Calculated properties

| compound | space group | theory | remark | result |
|---|---|---|---|---|
| Mo₂OsB₂ | Pnnm, no. 58 | r2SCAN | with spin-orbit coupling | energy above competing phases 52 meV/atom |
| ScNbN2 | R-3m | r2SCAN | - | energy above competing phases 139 meV/atom; states at Fermi level 0.36 per eV per atom |
| BiPuO₄ | I4₁/amd, no. 141 | r2SCAN | with spin-orbit coupling | energy above competing phases 47 meV/atom |
| Na₂Au₃Bi₅ | Ibam, no. 72 | r2SCAN+rVV10 | with spin-orbit coupling | energy above competing phases 143 meV/atom |
| Pb₈CrZr₇O₂₄ | Pm-3m, no. 221 | r2SCANh | with spin-orbit coupling | energy above competing phases 136 meV/atom |
| SrGaAs | Pnma, no. 62 | r2SCAN | - | energy above competing phases 226 meV/atom; cohesive energy 3.25 eV/atom; states at Fermi level 0.12 per eV per atom |
| BiInS₃ | P2₁/m, no. 11 | r2SCAN+rVV10 | with spin-orbit coupling | energy above competing phases 33 meV/atom |
| SrAu2SiSe4 | C2221 | r2SCAN+rVV10 | with spin-orbit coupling | energy above competing phases 47 meV/atom |
| α-Nd₂S₃ | - | HSE06+D3 | - | energy above competing phases -86 meV/atom |
| Pb₁₆HfTi₇O₃₂ | Cm, no. 8 | r2SCANh | with spin-orbit coupling | energy above competing phases 136 meV/atom |
| SiS | Pnma, no. 62 | r2SCAN+D4 | - | energy above competing phases 438 meV/atom |
| PbTi₂SnO₆ | Amm2, no. 38 | r2SCAN | with spin-orbit coupling | energy above competing phases 60 meV/atom |